Hf1 N2 Nb1 (P-6m2), B at the N position (next to 3 Hf and 3 Nb), 1 out of 24; SOGGA; substitution energy 2.40 eV
Ag1 La4 Zn3 (P4/mmm), Mg at the Ag position, 1 out of 4; WC (remark: doubtful: it includes the strain energy of another functional's geometry); substitution energy 0.23 eV
ordered In$_{0.75}$Al$_{0.25}$As$_{0.5}$Sb$_{0.5}$ (P3m1), Se at the Sb position (site 2 of 2), 1 out of 8; PBEsol (remark: doubtful); substitution energy -0.50 eV
Ag4Zn (C2/m), Au substituting for Ag (next to 8 Ag and 4 Zn), 1 in 28; r²SCAN+SOC (remark: doubtful: it includes the strain energy of another functional's geometry); substitution energy -0.36 eV
N1 Ni6 Zn2 (P4/mmm), Co at the Zn position, 1 out of 8; PBEsol; substitution energy 1.32 eV
AlB2-type YB$_2$, Lu at the Y position, 1 out of 8; PBEsol; substitution energy -0.26 eV
Ga2 Sr1 Y1 Zn2 (C2/m), La at the Sr position, 1 out of 4; HSE06; substitution energy -0.40 eV
ordered YSc$_{0.5}$Al$_{0.5}$N$_2$ (C2/m), La at the Y position, 1 out of 8; BEEF-vdW (remark: doubtful: it includes the strain energy of another functional's geometry); substitution energy 1.31 eV
Nb5 Te4 (I4/m), Ir at the Nb position (7-fold site), 1 out of 15; rev-vdW-DF2 (remark: doubtful: it includes the strain energy of another functional's geometry); substitution energy 0.92 eV
T′-La$_2$CuO$_4$ (I4/mmm), H at the O position (6-fold site), 1 out of 20; HSE06; substitution energy 1.55 eV
Ga1 Ir3 Si4 Y2 (P-4m2), Al at the Ga position, 1 out of 4; HSE06; substitution energy -0.58 eV
Sc4ZrNi2Bi (Fmmm), Mg substituting for Bi, 1 in 4; r²SCAN+SOC (remark: doubtful: it includes the strain energy of another functional's geometry); substitution energy 2.15 eV
HfNi2Si2 (I4/mmm), Mn substituting for Si, 1 in 10; r²SCAN+rVV10 (remark: doubtful: it includes the strain energy of another functional's geometry); substitution energy 2.31 eV
In4Ga3AlN8 (Cmm2), Si substituting for In (site 3 of 3), 1 in 8; r2SCAN; substitution energy -1.47 eV
wolframite InTaO$_4$, Re at the Ta position, 1 out of 4; HSE06 (remark: doubtful: it includes the strain energy of another functional's geometry); substitution energy 6.20 eV
Pd6 Sc1 Zr1 (P4/mmm), Ti at the Zr position, 1 out of 4; PET-OMat-S (machine-learned potential); substitution energy 0.82 eV